First-principles data

Rb2In4IClBr4 (space group Cmmm) / PET-MAD-S 1.6 (machine-learned potential) (remark: doubtful: the cell and its end members may not have kept one structure) / formation energy referenced to the I4/mmm phases of RbIn₂ClBr₂ and RbIn₂IBr₂: 7.028 meV atom⁻¹